First-principles data

formula & space group & system & theory & remark & result \\
\hline
trigonal Mg$_{2}$ZnP$_{2}$ & P3m1, no. 156 & substitutional O impurity at the P site (O$_{P}$), 1c site (2/3, 1/3, 0.13), most favorable growth conditions for the defect & r²SCAN with HSE06 band edges & - & charge-state +1 formation energy (E$_{F}$ at the VB maximum) 0.33 eV; charge-state -1 formation energy (E$_{F}$ at the VB maximum) 3.38 eV \\
orthorhombic VP$_{2}$O$_{7}$ & Fdd2, no. 43 & (010) surface plane, O termination above P, from the bulk band edges & hybrid DFT (HSE06) & - & E$_{vac}$ − E$_{VBM}$ 9.26 eV \\
orthorhombic BaBiO$_{2}$I & Cmcm, no. 63 & (110) surface plane, Ba termination above I & DFT (r2SCAN) & - & half the trace of the surface stress tensor (tensile positive) 0.0 N/m \\
sodalite-type Li$_{4}$Al$_{3}$Ge$_{3}$O$_{12}$Br & - & (110) surface plane, a half-occupied layer of AlGe termination above 2 O, from the bulk band edges & DFT (r2SCAN) & - & E$_{vac}$ − E$_{VBM}$ 7.30 eV \\
monoclinic CaFeGe$_{2}$O$_{6}$ & C2/c, no. 15 & - & r²SCAN+U & - & calculated E$_{g}$ 1.48 eV \\
Cu2SiSeS2 & Imm2 & N on Se's site, in the growth that favours it most & r²SCAN with HSE06 band edges & - & charge-state 0 formation energy (E$_{F}$ at the VB maximum) 2.69 eV; charge-state -1 formation energy (E$_{F}$ at the VB maximum) 2.74 eV \\
Cu9In4 & P-43m & dilute Fe solute & DFT (r2SCAN) & it replaces Cu; with a chemical potential of 0.0 eV for the replaced atom & solution energy referenced to the solute's elemental chemical potential 0.75 eV \\
cotunnite-type CaH$_{2}$ & Pnma, no. 62 & substitutional La impurity at the Ca site (La$_{Ca}$) & r²SCAN with HSE06 band edges & further charges may be stable & N$_{unpaired}$ (q = +1) 0.00; N$_{unpaired}$ (q = 0) 1 \\